Calculated properties

Cu (Fm-3m), solute Mo on the (111) surface, unreconstructed vicinal (332) surface, close-packed B-type steps (triangular microfacet), terrace width 11.7 Å, Mo adatom in an fcc hollow site on the terrace, one per 7.6 Å of step length by GGA-PBEsol (remark: not checked against measurements; on a coarse k-mesh) => energy relative to the most stable adatom site on the terrace 0.03 eV
Ru (P63/mmc), solute Ag on the (0001) surface, Ag terrace adatom in the hcp position, close-packed type A step with a fourfold microfacet, unreconstructed (01-19) vicinal slab, step types alternating between A and B, terraces of mean width 10.5 Å, 8.1 Å of step length per Ag atom by GGA-PBEsol (remark: not checked against measurements; on a coarse k-mesh) => energy relative to the most stable adatom site on the terrace 0.01 eV